formula & system & functional & remark & r$_{min}$(Ta–N) measured from the solute [angstrom] & r$_{min}$(Ta–Cu) measured from the solute [angstrom] & Bader charge of solute Ta [e] & magnetic moment of the Ta solute (Hirshfeld) [Bohr magnetons] & Ta solute Voronoi volume [Å^3] \\
\hline
Ta at the Cu(111)/TiN(111) coincidence interface with N-terminated TiN & most stable site, one solute atom per 0.66 nm², matched at 4:3 surface cells, rotated by 30°, TiN strained by -2.4% and -2.4% & DFT (r2SCAN) & an idealized interface, with no sites tried inside the TiN; the two sides sheared, so it depends on the coverage & 1.99 & 2.57 & 1.94 & 0.00 & 11.0 \\